With ωB97M-V/SMD//B3LYP-D4 with 12 explicit outer waters and a learned potential's vibrations, we obtain for the aqueous conversion of [MoO(C2H6O7P2)(OH)(H2O)2] (octahedral, doublet, ligand bound by 2 phosphoryl O, protonated at alcohol O and phosphoryl O ×2) to [MoO(C2H6O7P2)(OH)(H2O)] (square pyramidal, doublet, ligand bound by 2 phosphoryl O, protonated at alcohol O and phosphoryl O ×2) (balanced by liquid water; ligand, in any protonation state: 1-hydroxyethane-1,1-diphosphonate) (remark: not checked against measurements; unsure by about 10 kJ/mol) a standard-state Gibbs free energy change (25 °C) of 10.0 kJ mol⁻¹.

With PBE0-D3(BJ)/SMD//B3LYP-D4 with no outer waters, we obtain for the aqueous conversion of [Sc(C4H3O6)(H2O)4] (distorted capped trigonal prismatic, singlet, ligand bound by 1 alcohol O and 2 carboxyl O, protonated at alcohol O) to [Sc(C4H4O6)(OH)(H2O)2] (octahedral, singlet, ligand bound by 1 alcohol OH and 2 carboxyl O, protonated at alcohol O and coordinated alcohol O) (balanced by liquid water; ligand, in any protonation state: L-tartrate) (remark: not checked against measurements) a standard-state Gibbs free energy change (25 °C) of -4.0 kJ mol⁻¹.

Calculations on the aqueous conversion of [PbBr(H2O)4]⁺ (roughly square pyramidal, singlet) to [PbBr(H2O)2]⁺ (trigonal pyramidal, singlet) (balancing H2O in the liquid state) with LC-ωPBE-D3(BJ)/SMD//B3LYP-D4 with no outer waters (remark: not checked against measurements) yield a standard-state Gibbs free energy change (25 °C) of -11.2 kJ mol⁻¹.

With PBE0-D3(BJ)/SMD//B3LYP-D4 with no outer waters, we obtain for the aqueous conversion of [Ti(HPO4)2(OH)2(H2O)]²⁻ (distorted octahedral, singlet, ligand bound by 3 phosphoryl O, protonated at phosphoryl O ×2) to [Ti(HPO4)2(OH)2]²⁻ (trigonal bipyramidal, singlet, ligand bound by 3 phosphoryl O, protonated at phosphoryl O ×2) (balanced by liquid water; ligand, in any protonation state: phosphate) (remark: not checked against measurements) a standard-state Gibbs free energy change (25 °C) of -6.4 kJ mol⁻¹.

With LC-ωPBE-D3(BJ)/SMD//B3LYP-D4 with no outer waters, we obtain for the aqueous conversion of [Ru(H2PO4)(OH)3(H2O)2] (octahedral, triplet, ligand bound by 1 phosphoryl O, protonated at phosphoryl O ×2) to [Ru(H2PO4)(OH)3(H2O)] (trigonal bipyramidal, singlet, ligand bound by 1 phosphoryl O, protonated at phosphoryl O ×2) (balanced by liquid water; ligand, in any protonation state: phosphate) (remark: not checked against measurements) a standard-state Gibbs free energy change (25 °C) of 5.6 kJ mol⁻¹.

Calculations on the aqueous conversion of [Bi(HSO4)(H2O)7]²⁺ (dodecahedral, singlet, ligand bound by 1 sulfuryl O, protonated at sulfuryl O) to [Bi(HSO4)(H2O)6]²⁺ (square antiprismatic, singlet, ligand bound by 2 sulfuryl O, protonated at sulfuryl O) (balanced by liquid water; ligand, in any protonation state: sulfate) with r2SCAN-D4/SMD//B3LYP-D4 with no outer waters (remark: not checked against measurements) yield a standard-state Gibbs free energy change (25 °C) of 9.3 kJ mol⁻¹.

With LC-ωPBE-D3(BJ)/SMD//B3LYP-D4 with no outer waters, we obtain for the aqueous conversion of [Sc(SO4)(OH)(H2O)5] (pentagonal bipyramidal, singlet, ligand bound by 1 sulfuryl O) to [Sc(SO4)(OH)(H2O)4] (octahedral, singlet, ligand bound by 1 sulfuryl O) (balanced by liquid water; ligand, in any protonation state: sulfate) (remark: not checked against measurements) a standard-state Gibbs free energy change (25 °C) of -23.8 kJ mol⁻¹.

Calculations on the aqueous conversion of [Co(C6H5N3)(OH)(H2O)4]²⁺ (octahedral, singlet, ligand bound by 1 ring N, protonated at ring N) to [Co(C6H4N3)(H2O)5]²⁺ (octahedral, quintet, ligand bound by 1 ring N) (balanced by liquid water; ligand, in any protonation state: benzotriazole) with ωB97M-V/SMD//B3LYP-D4 with no outer waters (remark: not checked against measurements) yield a standard-state Gibbs free energy change (25 °C) of -21.8 kJ mol⁻¹.

Calculations on the aqueous conversion of [Hg(SO4)(OH)(H2O)2]⁻ (distorted seesaw, singlet, ligand bound by 1 sulfuryl O) to [Hg(SO4)(OH)]⁻ (linear, singlet, ligand bound by 1 sulfuryl O) (balanced by liquid water; ligand, in any protonation state: sulfate) with ωB97M-V/SMD//B3LYP-D4 with no outer waters (remark: not checked against measurements) yield a standard-state Gibbs free energy change (25 °C) of -8.7 kJ mol⁻¹.

With PBE0-D3(BJ)/SMD//B3LYP-D4 with no outer waters, we obtain for the aqueous conversion of [V(C3H2O4)(H2O)4]⁺ (octahedral, triplet, ligand bound by 2 carboxyl O) to [V(C3H3O4)(OH)(H2O)3]⁺ (octahedral, triplet, ligand bound by 2 carboxyl O, protonated at carboxyl O) (balanced by liquid water; ligand, in any protonation state: malonate) (remark: not checked against measurements) a standard-state Gibbs free energy change (25 °C) of 17.0 kJ mol⁻¹.

With PBE0-D3(BJ)/SMD//B3LYP-D4 with no outer waters, we obtain for the aqueous conversion of [Ga(C5H8NO2)(H2O)4]²⁺ (octahedral, singlet, ligand bound by 1 amine N and 1 carboxyl O) to [Ga(C5H9NO2)(OH)(H2O)3]²⁺ (trigonal bipyramidal, singlet, ligand bound by 1 carboxyl O, protonated at amine N) (balanced by liquid water; ligand, in any protonation state: L-prolinate) (remark: not checked against measurements) a standard-state Gibbs free energy change (25 °C) of 10.4 kJ mol⁻¹.

Calculations on the aqueous conversion of [TiO(C2H4O2)2(H2O)3]²⁺ (distorted octahedral, singlet, ligand bound by 2 carboxyl O, protonated at carboxyl O ×2) to [Ti(C2H3O2)(C2H4O2)(OH)(H2O)3]²⁺ (octahedral, singlet, ligand bound by 2 carboxyl O, protonated at carboxyl O) (balanced by liquid water; ligand, in any protonation state: acetate) with r2SCAN-D4/SMD//B3LYP-D4 with no outer waters (remark: not checked against measurements) yield a standard-state Gibbs free energy change (25 °C) of 0.5 kJ mol⁻¹.

With PBE0-D3(BJ)/SMD//B3LYP-D4 with no outer waters, we obtain for the aqueous conversion of [La(C5H7O2)(OH)(H2O)4]⁺ (distorted pentagonal bipyramidal, singlet, ligand bound by 2 carbonyl O) to [La(C5H7O2)(OH)(H2O)2]⁺ (trigonal bipyramidal, singlet, ligand bound by 2 carbonyl O) (balanced by liquid water; ligand, in any protonation state: acetylacetonate) (remark: not checked against measurements) a standard-state Gibbs free energy change (25 °C) of -4.8 kJ mol⁻¹.

Calculations on the aqueous conversion of [Ni(NH2OH)(OH)(H2O)4]⁺ (octahedral, triplet, ligand bound by 1 amine N, protonated at O on N) to [Ni(NH2O)(H2O)4]⁺ (octahedral, triplet, ligand bound by 1 O on N and 1 amine N) (balanced by liquid water; ligand, in any protonation state: hydroxylamine) with LC-ωPBE-D3(BJ)/SMD//B3LYP-D4 with no outer waters (remark: not checked against measurements) yield a standard-state Gibbs free energy change (25 °C) of 24.9 kJ mol⁻¹.

With r2SCAN-D4/SMD//B3LYP-D4 with no outer waters, we obtain for the aqueous conversion of [TaOF2(OH)2(H2O)]⁻ (distorted octahedral, singlet) to [TaOF2(OH)2]⁻ (square pyramidal, singlet) (balanced by liquid water) (remark: not checked against measurements) a standard-state Gibbs free energy change (25 °C) of 7.9 kJ mol⁻¹.

With ωB97M-V/SMD//B3LYP-D4 with no outer waters, we obtain for the aqueous conversion of [Hf(C6H4NO2)(OH)5]²⁻ (pentagonal bipyramidal, singlet, ligand bound by 1 carboxyl O and 1 ring N) to [Hf(C6H4NO2)(OH)5]²⁻ (octahedral, singlet, ligand bound by 1 carboxyl O) (ligand, in any protonation state: picolinate) (remark: not checked against measurements) a standard-state Gibbs free energy change (25 °C) of -4.1 kJ mol⁻¹.